Calculated properties

HSE06 + spin-orbit coupling predicts that the HgMgSe (Hg content 68.75%)/CdSe heterojunction, coherently strained to (001)-oriented GaSb has a conduction band offset (second layer relative to the first layer) of 0.479 eV, a valence band offset (first layer relative to the second layer) of 0.202 eV, a calculated E_g(first layer) of 0.707 eV and a calculated E_g(second layer) of 1.388 eV.

HSE06 + spin-orbit coupling gives the InAlP (In content 62.5%)/Hg0.0625Zn0.9375Se0.875Te0.125 heterojunction, coherently strained to (110)-oriented Ge (remark: this method failed a lab check: barrier for electrons) a conduction band offset (second layer relative to the first layer) of -0.248 eV.

HSE06 + spin-orbit coupling gives the Si/Si0.25Ge0.625Sn0.125 heterojunction, coherently strained to (001)-oriented Si0.75Ge0.25 a conduction band offset (second layer relative to the first layer) of 0.352 eV, a valence band offset (first layer relative to the second layer) of -0.926 eV, a calculated E_g(first layer) of 0.961 eV and a calculated E_g(second layer) of 0.387 eV.

HSE06 + spin-orbit coupling gives the InAlP (In content 81.25%)/In0.875Ga0.125As0.6875P0.3125 heterojunction, coherently strained to (110)-oriented InP a conduction band offset (second layer relative to the first layer) of -0.442 eV, a valence band offset (first layer relative to the second layer) of -0.479 eV, a calculated E_g(first layer) of 1.614 eV and a calculated E_g(second layer) of 0.693 eV.